MnCeNa₂O₄ (I-4m2, tetragonal) / r²SCAN+U / enthalpy of formation: -2.54 eV atom⁻¹
Al₂Ba₃Si₂ (Immm, orthorhombic) / r2SCAN meta-GGA / enthalpy of formation: -0.46 eV atom⁻¹
InRu₅U₂ (Pbam, orthorhombic) / r2SCAN meta-GGA / enthalpy of formation: -0.33 eV atom⁻¹
A15 PtNb₃ (Pm-3n, cubic) / r2SCAN meta-GGA / enthalpy of formation: -0.46 eV atom⁻¹
TaRhO₄ (I4₁md, tetragonal) / r2SCAN meta-GGA / enthalpy of formation: -2.18 eV atom⁻¹
CdSrGe (Pnma, orthorhombic) / r2SCAN meta-GGA / enthalpy of formation: -0.56 eV atom⁻¹
Ta₂₄InY₇N₄₈ (Cm, monoclinic) / r²SCANh / enthalpy of formation: -1.33 eV atom⁻¹
BeFe₂Si (I4/mmm, tetragonal) / r2SCAN meta-GGA / enthalpy of formation: -0.17 eV atom⁻¹
NiMoP₂ (P6₃/mmc, hexagonal) / r2SCAN meta-GGA / enthalpy of formation: -0.62 eV atom⁻¹
Hf2TiN3 (P63/mmc) / r2SCAN meta-GGA / enthalpy of formation: -1.79 eV atom⁻¹
Hf₃₀Sc₆N₂₄H (P1, triclinic), non-spin-polarized / r2SCAN meta-GGA / enthalpy of formation: -1.57 eV atom⁻¹
ThNbN3 (Cmcm) / r2SCAN meta-GGA / enthalpy of formation: -1.55 eV atom⁻¹
Cr₂Nb₂C₃ (R-3m, rhombohedral), non-spin-polarized / r²SCAN+rVV10 / enthalpy of formation: -0.28 eV atom⁻¹
NiGe (P2₁3, cubic) / r2SCAN meta-GGA / enthalpy of formation: -0.08 eV atom⁻¹
monoclinic TaLaO₄ / r²SCAN+rVV10 / enthalpy of formation: -3.58 eV atom⁻¹
Cr₇HoCa₈F₄₀ (P-1, triclinic) / r²SCAN+U / enthalpy of formation: -3.65 eV atom⁻¹
Mn₄Y₈Ba₅O₂₁ (I4/m, tetragonal) / r²SCAN+U / enthalpy of formation: -3.28 eV atom⁻¹
Mo3Zn3N (Fd-3m) / r²SCANh / enthalpy of formation: -0.21 eV atom⁻¹
η2-AlCu (C2/m, monoclinic) / r2SCAN meta-GGA / enthalpy of formation: -0.24 eV atom⁻¹ [experiment: formation enthalpy -9.8 kcal/mol, or -0.212 eV/atom (298 K)]
Al₁₈Ni₁₂Er₆N (Cmmm, orthorhombic), non-spin-polarized / r2SCAN meta-GGA / enthalpy of formation: -0.71 eV atom⁻¹
VNb₁₅Ba₂₄O₆₄ (R3m, rhombohedral) / r2SCAN meta-GGA / enthalpy of formation: -3.16 eV atom⁻¹
GdMg (P4/mmm) / r2SCAN meta-GGA / enthalpy of formation: -0.10 eV atom⁻¹
GaInBr₃ (P2₁/c, monoclinic) / r²SCAN+rVV10 / enthalpy of formation: -0.83 eV atom⁻¹
Sn₂Te₃ (Pnma, orthorhombic) / r2SCAN meta-GGA / enthalpy of formation: -0.18 eV atom⁻¹
Rh₅Ti₃ (Pbam, orthorhombic) / r2SCAN meta-GGA / enthalpy of formation: -0.84 eV atom⁻¹
Co4GeB (Pnma) / r2SCAN meta-GGA / enthalpy of formation: -0.05 eV atom⁻¹
In₄Zn₇Ag₄LiTe₁₆ (I-4, tetragonal) / HSEsol / enthalpy of formation: -0.47 eV atom⁻¹
Hf₂YN₃ (P6₃/mmc, hexagonal) / r2SCAN meta-GGA / enthalpy of formation: -1.84 eV atom⁻¹
CaCu2O4 (I41/a) / r²SCAN+U / enthalpy of formation: -1.48 eV atom⁻¹
PbK₂O₂ (P-1, triclinic) / r2SCAN meta-GGA / enthalpy of formation: -1.41 eV atom⁻¹
Cs₆SeCl₄ (R-3c, rhombohedral) / r²SCAN+rVV10 / enthalpy of formation: -1.94 eV atom⁻¹
La₈P₄S₃ (R-3m, rhombohedral) / r²SCAN+rVV10 / enthalpy of formation: -1.98 eV atom⁻¹